{"formula": "TaSnS2", "sg": "P63/mmc", "case": "neutral Ta vacancy, 32-atom cell, chemical potentials of the pure elements", "xc": "DFT-PBEsol", "defect formation enthalpy ΔHf [eV]": 5.03}
{"formula": "In4PAsSb2", "sg": "R3m", "case": "neutral As vacancy, 32-atom cell, chemical potentials of the pure elements", "xc": "DFT-PBEsol", "defect formation enthalpy ΔHf [eV]": 1.90}
{"formula": "KLi4NbO5", "sg": "P-1", "case": "neutral O vacancy (site 4 of 5), 44-atom cell, chemical potentials of the pure elements", "xc": "DFT-PBEsol", "defect formation enthalpy ΔHf [eV]": 6.19}
{"formula": "ordered In0.25Ga0.75S", "sg": "P3m1", "case": "neutral Ga vacancy (site 1 of 3), 32-atom cell, chemical potentials of the pure elements", "xc": "r2SCAN+D4", "defect formation enthalpy ΔHf [eV]": 3.69}
{"formula": "AuCu2Sn3", "sg": "P-1", "case": "neutral N at an interstitial site, 24-atom cell, chemical potentials of the pure elements", "xc": "DFT-r2SCAN", "remark": "doubtful: it includes the strain energy of another functional's geometry", "defect formation enthalpy ΔHf [eV]": 2.42}
{"formula": "LaAlSi", "sg": "I41md", "case": "neutral La on the Al site, 30-atom cell, chemical potentials of the pure elements", "xc": "PET-OMAD-S (machine-learned potential)", "defect formation enthalpy ΔHf [eV]": 1.01}
{"formula": "half-Heusler ScNiSb", "case": "neutral Sb on the Sc site, 48-atom cell, chemical potentials of the pure elements", "xc": "MACE-MPA-0 (machine-learned potential)", "defect formation enthalpy ΔHf [eV]": 3.11}
{"formula": "In2GaAlO6", "sg": "R3", "case": "neutral In vacancy (site 2 of 2), 40-atom cell, chemical potentials of the pure elements", "xc": "DFT-PBEsol", "defect formation enthalpy ΔHf [eV]": 7.72}